Within PET-MAD-S 1.6 (machine-learned potential), a (0 1 0)-oriented Au3In5Sb surface (space group Imm2) (thickness t = 7.0 Å) is found to have a surface energy of 0.62 J/m2. Within r²SCAN+SOC, the (11-20) surface of ScAuGa (space group P63/mmc) (8.8 Å film) (remark: doubtful: it includes the strain energy of another functional's geometry) is found to have a surface energy of 1.59 J/m2. Within DFT (r2SCAN), a (1 0 0)-oriented HfTiNiSi2 surface (space group I-4m2) (thickness t = 3.8 Å) is found to have a surface energy of 1.64 J/m2. Within r²SCAN+D3(BJ), a (1 0 0)-oriented CaRh2GaSi surface (space group I4mm) (thickness t = 4.1 Å) is found to have a surface energy of 1.92 J/m2. The (100) surface of SrScHfPt2 (space group I-4m2) (6.8 Å film) was studied in MACE-MPA-0 (machine-learned potential), where its surface energy equals 1.11 J/m2. Within DFT (r2SCAN), a (0 0 1)-oriented V surface (space group Fd-3m) (thickness t = 8.0 Å) is found to have a surface energy of 2.87 J/m2. When V (bcc, Im-3m) is measured, the mean surface energy is 2.5 J/m². Within DFT (PBEsol), a (1 0 0)-oriented CdSbP surface (space group C2) (thickness t = 6.6 Å) is found to have a surface energy of 0.61 J/m2. Within r²SCAN+SOC, a (10-10)-oriented Hf6GaBi2 surface (space group P-62m) (thickness t = 6.6 Å) (remark: doubtful: it includes the strain energy of another functional's geometry) is found to have a surface energy of 1.39 J/m2. Within DFT (r2SCAN), a (0 0 1)-oriented CaMg4Ag2 surface (space group P42/mnm) (thickness t = 4.5 Å) is found to have a surface energy of 0.85 J/m2. Within r²SCAN+rVV10+SOC, a (11-20)-oriented K2PbSnAs2 surface (space group P3m1) (thickness t = 8.4 Å) (remark: doubtful: it includes the strain energy of another functional's geometry) is found to have a surface energy of 0.51 J/m2. Within hybrid DFT (HSE06), the (100) surface of YNiGe2 (space group Cmcm) (6.1 Å film) (remark: doubtful: it includes the strain energy of another functional's geometry) is found to have a surface energy of 1.44 J/m2. The (111) surface of Y2Ni6B (space group Fm-3m) (17.8 Å film) was studied in DFT (r2SCAN), where its surface energy equals 1.37 J/m2.